Q: What does HSE06 on r²SCAN+rVV10 geometries give for a self-supporting (010)-cut sheet of orthorhombic HfO2 (polar space group Pmn2_1, No. 31) made up of 8 layers of cations (indexed on a 3.4 × 5.1 × 3.8 Å cell, bare) (remark: not checked against measurements; it may have no barrier to the lower form; only metastable; the k-mesh can miss a band edge)?
A: The IP (average of both sides) is 9.00 eV, the Eea averaged over the two sides is 3.17 eV and the calculated Eg (counting any surface states) is 5.8 eV.

Task: estimate the r²SCAN+rVV10 result for a slab model of the antipolar orthorhombic Pbca ZrO2 (001) surface (free-standing, 6 cation layers) (indexed on a 10.1 × 5.3 × 5.1 Å cell, at +1.5% biaxial strain, bare) (remark: the same calculation in HSE06 missed its lab check; the k-mesh can miss a band edge).
Answer: bulk-referenced ionization potential (average of the two surfaces) 8.25 eV

Q: What does one-shot HSE06 on r²SCAN+rVV10 orbitals and geometries give for a free-standing (001) film of 6 cation layers cut from monoclinic (P21/c) Hf0.5Zr0.5O2 (Hf and Zr in alternate planes, with 1 HCl taken up on each face per 27 Å² cell) (remark: not checked against measurements; sensitive to the arrangement of H; the k-mesh can miss a band edge)?
A: The depth of the valence band maximum below the higher of the two surface vacuum levels is 8.40 eV, the ionisation energy on the lower-vacuum-level side is 7.73 eV, the EEA on the high-vacuum-level side of the film is 3.27 eV, the EEA on the low-vacuum-level side of the slab is 2.60 eV and the calculated Eg (counting any surface states) is 5.1 eV.